First-principles data

Calculations on Sr3Sc2O5S (P4/mmm) (+1.5% biaxial strain in the (001) plane) with PBEsol yield a volume of 16.2 Å³ per atom. Calculations on ordered AlAs$_{0.25}$Sb$_{0.75}$ (P$\bar{4}$m2) with PET-OMAD-S (machine-learned potential) yield a volume of 27.5 Å³ per atom. With PET-OMat-S (machine-learned potential), we obtain for LiInZrSe$_3$ (P2$_1$/m) a volume of 25.6 Å³ per atom. Calculations on Zn$_8$Al (I4/mmm) with r2SCAN yield a volume of 14.6 Å³ per atom. With SOGGA11, we obtain for Cu$_2$ZrP$_2$ (P$\bar{3}$m1) a volume of 16.3 Å³ per atom. Calculations on vacancy-ordered double perovskite Cs$_2$HfBr$_6$ with SCAN yield a volume of 35.9 Å³ per atom. With vdW-DF-cx, we obtain for IrAg$_5$ (Cmmm) a volume of 16.4 Å³ per atom. Calculations on Be$_3$SO$_2$ (Cmc2$_1$) with SevenNet-l3i5 (machine-learned potential) yield a volume of 9.0 Å³ per atom. With HSE06, we obtain for AgLaO2 (P63/mmc) a volume of 16.2 Å³ per atom. Calculations on CaSnTe$_2$ (P4/mmm) (biaxial ε$_∥$ = -4.5%, (001) plane) with PET-OMat-S (machine-learned potential) yield a volume of 30.4 Å³ per atom. With PBEsol, we obtain for HfZr$_2$GeO$_8$ (Cmm2) a volume of 11.8 Å³ per atom. Calculations on ordered Ba$_{0.5}$Ca$_{0.5}$ZnGe (Imm2) with HISS yield a volume of 25.1 Å³ per atom.